Hf2ZrGeO8 (Cmmm); GW (G0W0@r²SCAN); calculated band gap 4.33 eV
TaMoTe4 (Amm2); hybrid DFT (HSE06); calculated band gap 0.00 eV
Ti2MnSe3S3 (Cm); rVV10; volume 20.6 Å³/atom
B2 PuTe; DFT-LDA; net magnetic moment 2.88 μB/atom
Ag5NO4Se (P4/nmm); MACE-MPA-0 (machine-learned potential); formation energy -0.13 eV/atom
NaBaTiBiO6 (F-43m), (001) plane strained biaxially by +1%; BLYP (remark: doubtful); hole mass (harmonic mean over directions) 1.399 m_e
Pd6SbTe2 (I4mm); hybrid DFT (HSE06); density of states within about 0.2 eV of the Fermi level 0.331 states/eV per atom
Mg5RhAg (P4/mmm); DFT (PBEsol) (remark: without LO-TO splitting); highest zone-center phonon frequency 302 cm-1
PbCO3 (Pmmn); rev-vdW-DF2; onset of strong absorption (10 per μm) 3.905 eV; reflectance at 589 nm 15.72 %; refractive index at 589 nm 2.314; extinction coefficient at 589 nm 0.000; refractive index at 193 nm 2.384; extinction coefficient at 193 nm 1.656; vs experiment: PbCO3 (cerussite, Pnma): refractive index 2.08 (at 589 nm)
Mn2Pd4InSn (R-3m), ferromagnetic (0001) sheets with alternating magnetization; DFT (r2SCAN); density of states within about 0.4 eV of the Fermi level 0.358 states/eV per atom; largest spin moment on one atom 4.066 μB
ordered LuTe0.5S0.5 (R3m); DFT-LDA; volume 21.7 Å³/atom
CdSnO3 (R32); DFT-LDA; mean electron effective mass 0.15 m_e
Cd2Be5S7 (R3m); DFT (r2SCAN); hole mass (harmonic mean over directions) 0.779 m_e
WC-type RuB, +1.6% strain applied along the [11-20] axis; DFT (PBEsol); density of states within about 0.2 eV of the Fermi level 0.285 states/eV per atom; mean Fermi velocity 6.475 10⁵ m/s; energy relative to the unstrained cell 3.591 meV/atom; uniaxial stress, positive in tension 7.124 GPa
C14H14Cl2ZnN2O (P-1), on the lattice of C14H14Cl2HgN2O; DFT-LDA; calculated band gap 2.01 eV
In3GaAl2As6 (Cm), (001) plane strained biaxially by +2.4%; SevenNet-l3i5 (machine-learned potential); volume 27.3 Å³/atom